Simulation summary

Within r2SCAN meta-GGA, Be3 Cr2 Si1 (space group Cmcm) is found to have a shear modulus of 162 GPa and a modulus of elasticity of 337 GPa. Cs2 S1 (space group Pbca) was studied in r2SCAN meta-GGA, where its density ρ equals 3.92 g/cm³ and its atomization energy per atom equals 2.63 eV/atom. When Cs2 S1 (Pnma) is measured, the density is 4.19 g/cm³ (direct density measurement) and the cohesive energy is 191 kcal/mol (298 K). Within AFQMC on cohesion (against r²SCAN), delafossite AgInO2 is found to have an AFQMC correction to the cohesive energy of 0.01 eV/atom. Pt2 Si3 (space group P6_3/mmc) was studied in r2SCAN meta-GGA, where its E_f equals -0.5 eV/atom. Within r²SCAN, under hydrostatic pressure, Hf2ZrO6 (space group P-3m1) is found to have a bulk modulus under hydrostatic pressure of 266 GPa. Hf1 K2 O6 Rh1 (space group Fm-3m) was studied in r2SCAN meta-GGA, where its average volume per atom equals 13 Å3/atom. Lu4Ta2O11 (space group Cm) was studied in DD-r²SCANH with spin-orbit coupling, where its computed band gap equals 6.2 eV. Within r2SCAN meta-GGA, Ag1 Bi1 Cl6 (space group R-3) is found to have a density ρ of 4.06 g/cm³, a decomposition energy ΔE_d (compound minus competing phases) of 96 meV/atom and an atomization energy per atom of 2.31 eV/atom. F1 Na2 O5 Sb1 Ti1 (space group Pc) was studied in r2SCAN meta-GGA, where its average volume per atom equals 11 Å3/atom. Within HSE06 hybrid DFT, Li3AlO3 (space group P-31m) is found to have a computed band gap of 6.3 eV. Cs2OsO4Br2 (space group R3m) was studied in r²SCAN+rVV10, where its computed band gap equals 1.4 eV. Co4 Ni1 Pd1 (space group P-6) was studied in r2SCAN meta-GGA, where its average volume per atom equals 11 Å3/atom. Within r²SCAN+D4, F3 P1 (space group Pnma) is found to have a density ρ of 2.13 g/cm³ and a decomposition energy ΔE_d (compound minus competing phases) of 39 meV/atom. Within r²SCAN+rVV10, Hg1 O3 V1 (space group P-1) is found to have an average volume per atom of 14 Å3/atom. Within r2SCAN meta-GGA, Al2 Ca1 Mg2 Sr1 (space group Imm2) is found to have an E_f of -0.2 eV/atom. Within r²SCAN+rVV10, C2 Co1 K2 O6 (space group P-1) is found to have an E_f of -1.7 eV/atom. Within r2SCAN meta-GGA, Nd1 Rh1 Sb1 (space group P-62m) is found to have a density ρ of 9.15 g/cm³, a decomposition energy ΔE_d (compound minus competing phases) of 67 meV/atom and a total DOS at the Fermi energy of 0.52 per eV per atom. BaFeON (space group Cmcm) was studied in r²SCAN+rVV10, where its largest local moment equals 3.06 μB, its μ_0M_s equals 0.00 T and its ferromagnetic stabilization energy relative to the lowest competing magnetic order equals -702.8 meV per magnetic atom. chalcopyrite-type ZnGeP2 was studied in HSE06 hybrid DFT, where its computed minimum direct band gap equals 2.04 eV. In experiments on it, the smallest direct gap is 2.37 eV (chalcopyrite, 300 K, A transition, pseudodirect material). Within a test of r²SCAN's magnetic order (no splitting calculated), F4 Li1 Ru1 (space group P2_1/c) is found to have a HSE06-calculated average altermagnetic (AM) splitting of opposite-spin bands of 0.000 eV. Within r2SCAN meta-GGA, Sr2CmTaO6 (space group P1) is found to have a density ρ of 7.94 g/cm³, a decomposition energy ΔE_d (compound minus competing phases) of 25 meV/atom and an atomization energy per atom of 6.56 eV/atom. P1 Zr2 (space group I4/mcm) was studied in r2SCAN meta-GGA, where its computed band gap equals 0.0 eV. Within HSE06 hybrid DFT, Al3 Mg1 N5 Ti1 (space group P3m1) is found to have a computed minimum direct band gap of 2.91 eV and a density ρ of 3.51 g/cm³. Within HSE06 hybrid DFT, K2 O7 S2 (space group Imm2) is found to have a computed band gap of 6.9 eV.